{"formula": "L12 PtFe3", "sg": "Pm-3m, #221", "xc": "r²SCAN+rVV10", "⟨vF⟩ [10⁵ m/s]": 3.055, "spin polarization near EF [%]": -79.62, "max. atomic spin moment ms [μ_B]": 3.052, "expt.": "ordered moment = 2.7 μB (ordered fcc, for Fe)"}
{"formula": "Ba2IrAu", "sg": "R3m", "case": "+1.2% biaxial strain in the (0001) plane", "xc": "mTASK", "⟨vF⟩ [10⁵ m/s]": 2.371}
{"formula": "Ga3Cd", "sg": "Cmmm, #65", "case": "uniaxially strained by -2% along [010]", "xc": "BEEF-vdW", "remark": "doubtful", "⟨vF⟩ [10⁵ m/s]": 11.03, "total energy per atom referenced to zero strain [meV/atom]": 0.752}
{"formula": "indium bismuthide", "sg": "P-6m2, #187", "case": "under uniaxial strain of +2% in the [0001] direction, other dimensions fixed", "xc": "WC", "⟨vF⟩ [10⁵ m/s]": 9.245}
{"formula": "NbZrN2", "sg": "P-6m2", "xc": "DFT-HSE06", "remark": "doubtful", "⟨vF⟩ [10⁵ m/s]": 5.297}
{"formula": "B2 lead selenide", "case": "at 4 GPa", "xc": "DFT-PBEsol", "⟨vF⟩ [10⁵ m/s]": 5.883}
{"formula": "Li3Mg", "sg": "Pm-3m, #221", "xc": "DFT (LDA)", "remark": "doubtful", "⟨vF⟩ [10⁵ m/s]": 7.417}
{"formula": "IrSr2Ge", "sg": "R3m, #160", "xc": "optB88-vdW", "remark": "doubtful", "⟨vF⟩ [10⁵ m/s]": 3.281}
{"formula": "Si2SnGe", "sg": "C2/m", "xc": "DFT-PBEsol", "⟨vF⟩ [10⁵ m/s]": 8.753}
{"formula": "SnLiSr", "sg": "P-6m2, #187", "xc": "DFT-PBEsol", "remark": "doubtful", "⟨vF⟩ [10⁵ m/s]": 7.102}
{"formula": "mercury selenide", "sg": "P63/mmc, #194", "xc": "DFT-PBEsol", "⟨vF⟩ [10⁵ m/s]": 2.602}
{"formula": "SnTi3", "sg": "Pm-3m, #221", "case": "-1.2% isotropic strain within the (110) plane", "xc": "DFT-PBEsol", "remark": "doubtful", "⟨vF⟩ [10⁵ m/s]": 1.931}
{"formula": "SnNiRhSc", "sg": "I-4m2, #119", "case": "lattice parameters set to ScRhPtSn values", "xc": "DFT-PBEsol", "⟨vF⟩ [10⁵ m/s]": 2.094, "max. atomic spin moment ms [μ_B]": 0.000}
{"formula": "Ni2CuGa", "sg": "P4/mmm", "case": "on the lattice of Ni2CuSn", "xc": "DFT-r2SCAN", "remark": "doubtful", "⟨vF⟩ [10⁵ m/s]": 3.167}
{"formula": "hcp cadmium", "case": "at 3 GPa", "xc": "DFT-r2SCAN", "remark": "doubtful", "⟨vF⟩ [10⁵ m/s]": 12.70}
{"formula": "MgGa2", "sg": "I4/mmm", "xc": "OFR2", "remark": "doubtful", "⟨vF⟩ [10⁵ m/s]": 10.94}
{"formula": "HfZr2Cu", "sg": "P4/mmm", "xc": "DFT-PBEsol", "remark": "doubtful", "⟨vF⟩ [10⁵ m/s]": 2.944}
{"formula": "Ti2MoPt", "sg": "P4/mmm", "xc": "DFT-r2SCAN", "remark": "doubtful", "⟨vF⟩ [10⁵ m/s]": 3.397}
{"formula": "ZnY2Si", "sg": "P4/mmm, #123", "xc": "DFT-PBEsol", "⟨vF⟩ [10⁵ m/s]": 3.794}
{"formula": "lanthanum bismuthide", "sg": "P4/mmm, #123", "xc": "DFT-r2SCAN", "remark": "doubtful", "⟨vF⟩ [10⁵ m/s]": 3.481}
{"formula": "Cu2Ta", "sg": "Immm, #71", "xc": "DFT-HSE06", "⟨vF⟩ [10⁵ m/s]": 6.261}
{"formula": "InAuSTe", "sg": "R3m, #160", "xc": "TASK", "remark": "doubtful", "⟨vF⟩ [10⁵ m/s]": 4.431}
{"formula": "MoTa", "sg": "Fd-3m, #227", "xc": "rev-vdW-DF2", "remark": "doubtful", "⟨vF⟩ [10⁵ m/s]": 6.839}
{"formula": "HfSe", "sg": "P63/mmc, #194", "xc": "DFT (LDA)", "remark": "doubtful", "⟨vF⟩ [10⁵ m/s]": 4.478}
{"formula": "TiMoRu2", "sg": "P4/mmm", "xc": "WC", "⟨vF⟩ [10⁵ m/s]": 4.336}
{"formula": "AlNiPtRu", "sg": "F-43m, #216", "xc": "MVS", "⟨vF⟩ [10⁵ m/s]": 1.482}
{"formula": "AgCu", "sg": "P4/mmm", "xc": "DFT-HSE06", "remark": "doubtful", "⟨vF⟩ [10⁵ m/s]": 15.29}
{"formula": "BaSrRhGe", "sg": "R3m", "case": "-3% biaxial strain in the (0001) plane, other dimensions held", "xc": "DFT-PBEsol", "remark": "doubtful", "⟨vF⟩ [10⁵ m/s]": 2.303}
{"formula": "RhTa", "sg": "Cmmm, #65", "xc": "SOGGA", "⟨vF⟩ [10⁵ m/s]": 4.364}
{"formula": "vanadium ditelluride", "sg": "R3m, #160", "case": "at 1.5 GPa", "xc": "LDA (VWN)", "⟨vF⟩ [10⁵ m/s]": 2.120}
{"formula": "δ-tantalum nitride", "sg": "Fm-3m, #225", "xc": "DFT (LDA)", "remark": "doubtful", "⟨vF⟩ [10⁵ m/s]": 9.880}
{"formula": "L12 Cu3Pt", "xc": "DFT-PBEsol", "remark": "doubtful", "⟨vF⟩ [10⁵ m/s]": 4.964}